Calculated properties

* (101) surface of α-cristobalite SiO2 with a single-silanol density of 4.9 nm⁻², etch step (*O)3SiF + Cl2(g) → (*O)2SiClF + *OCl (Cl2 breaking the Si-O back bond), 1.63 nm² cell: rev-vdW-DF2//r²SCAN+rVV10 (remark: not checked against measurements) energy of adsorption before reaction (negative = favourable) -0.36 eV, ΔE (separated reactants → product) 1.93 eV, reaction energy ΔE at the best site identified (product minus isolated reactants) 1.72 eV
* otherwise H-terminated Si(001)-(2×1), reaction Ga(CH3)3(g) → Ga(CH3)2* + CH3* (dissociative adsorption) at neighbouring atoms of two dimers in one row (bare Si and bare Si), 2.36 nm² cell: RPBE//r²SCAN+rVV10 (remark: not checked against measurements) ΔE_ads before reaction (negative if bound) 0.00 eV, reaction energy ΔE, separated reactants → product -2.26 eV
* Ge(100)-(2×1), with one SH and one H on each dimer, and every SH on the same side of the row, etch step (*Ge)2(*GeH)Ge(SH) + HF(g) → (*Ge)2GeF(SH) + *GeH2 (HF breaking the Ge-Ge dimer bond), at a site where one Ge atom starts bonded to S at 2.26, Ge at 2.45, Ge at 2.46, Ge at 2.50 Å, 1.28 nm² cell: r²SCAN+rVV10 (remark: not checked against measurements) adsorption energy of the reactant in the initial state, negative when bound -0.50 eV, ΔE_rxn (separated reactants → product) -0.42 eV
* Si0.5Ge0.5(100)-2×1 with one H saturating the dangling bond of each dimer atom, etch step (*Ge)2(*SiH)Ge• + HBr(g) → (*Ge)2(*SiH)GeBr + H(g) (the dangling bond taking Br from HBr), 1.22 nm² cell: rev-vdW-DF2//r²SCAN+rVV10 (remark: not checked against measurements; one random arrangement of the alloy) energy of adsorption before reaction (negative = favourable) -0.30 eV, E(separated products) − E(separated reactants) 0.71 eV, reaction energy ΔE_r (free reactants to adsorbed products, desorption excluded) 0.69 eV, desorption energy E_des of the volatile product 0.01 eV
* (0001) surface of β-Si3N4 covered with NH2 (6.0 nm⁻²) and NH (6.0 nm⁻²), reaction N-SiH(NH2)(NMe2)* + NH3 → N-SiH(NH2)2* + HNMe2 (co-reactant's ligand exchange; following N-H* + SiH(NMe2)3 → N-SiH(NMe2)2* + HNMe2 and then N-SiH(NMe2)2* + NH3 → N-SiH(NH2)(NMe2)* + HNMe2; the grafted Si is bonded to one NH of the surface), 1.50 nm² cell: HSE06-D3(BJ)//r²SCAN+rVV10 with a CCSD(T) cluster correction (remark: not checked against measurements) pre-reaction adsorption energy (negative = energetically favorable) -0.34 eV, E(separated products) − E(separated reactants) 0.17 eV, energy of reaction with all products still adsorbed, relative to the isolated reactants -0.21 eV, desorption energy of the gaseous byproduct 0.37 eV
* bare Cu(111), reaction Cu(acac)2 → Cu(acac)* + acac* (dissociative adsorption), 0.88 nm² cell: RPBE//r²SCAN+rVV10 (remark: not checked against measurements; a bond of the adsorbed molecule has already changed) ΔE_ads before reaction (negative if bound) 1.18 eV
* H-covered InN(000-1), reaction NH2(g) + H* → NH3(g) (abstraction by a radical) at a surface N atom, H on three top atoms in four, 1.30 nm² cell: RPBE//r²SCAN+rVV10 (remark: not checked against measurements) ΔE_ads before reaction (negative if bound) -0.24 eV, energy of reaction between isolated reactants and isolated products -0.23 eV, E(adsorbed products) − E(separated reactants), before desorption -0.33 eV, desorption energy E_des (gaseous product) 0.10 eV